Task: estimate the r2SCAN with spin–orbit coupling result for LaNb₇O₁₂ in P2₁/c, #14 (remark: The undoped crystal's own electrons and holes change the coefficient by 10 μV/K or more up to 10¹⁹ per cm³ at 600 K and up to 10²⁰ at 900 K, and the second set's often at heavier doping and lower temperature too. Those values hang on the gap, and on giving electrons and holes the same relaxation time. r2SCAN usually makes a gap too narrow. In the DFT code and without spin-orbit coupling, HSE06 gives these bands a gap of 1.21 eV).
Answer: intrinsic S at T = 300 K (DOS scattering model) 385 μV/K, intrinsic S at T = 600 K (DOS scattering model) 137 μV/K and intrinsic S at T = 900 K (DOS scattering model) 69 μV/K

Task: estimate the HSE06 with spin–orbit coupling result for MoS₃SeW in P3m1, #156.
Answer: intrinsic S at T = 600 K (DOS scattering model) -399 μV/K and intrinsic S at T = 900 K (DOS scattering model) -294 μV/K

Task: estimate the r2SCAN+rVV10 result for KLaTe2 in R-3m.
Answer: isochoric specific heat capacity (298 K) 0.226 J g⁻¹ K⁻¹

Q: What does r2SCAN+rVV10 give for Br₆Na₃Y in P2₁/c, #14?
A: The shortest Y–Br distance is 2.77 angstrom and the shortest Na–Br distance is 2.85 angstrom.

Task: estimate the r2SCAN with spin–orbit coupling result for valence-band holes in ordered Cd₀.₅Zn₀.₅S in P4̄m2, #115.
Answer: maximum power factor divided by relaxation time at 300 K with a Seebeck coefficient magnitude of at least 100 μV/K 11 ×10¹⁰ W/(m K² s)

Q: What does r2SCAN+rVV10 and r2SCAN give for ordered Mg₀.₅Zn₀.₅Se in P4̄m2, #115?
A: The maximum longitudinal piezoelectric modulus e is 0.18 C/m², the highest longitudinal piezoelectric charge constant d is 3.0 pC/N, the max. piezo charge constant d (shear mode) is 5.9 pC/N, the magnitude of d_h is 0.0 pC/N, the maximum longitudinal piezoelectric voltage coefficient g_33* is 42.3 mV m/N and the square of the maximum thickness-mode electromechanical coupling factor is 0.5 %.

Q: What does DFT-r2SCAN give for NaYMgWO6 in P21 (at 600 K)?
A: The a-axis phonon thermal conductivity κ_ph is 2.6 W/m-K, the LTC along the b-axis is 2.8 W/m-K and the c-axis phonon thermal conductivity k_ph is 2.2 W/m-K.

Q: What does DFT-PBEsol give for Fe₃Ga₃Mn₂ in Pmmm, #47?
A: The bulk resistivity at room temperature is 34.0 uOhm cm.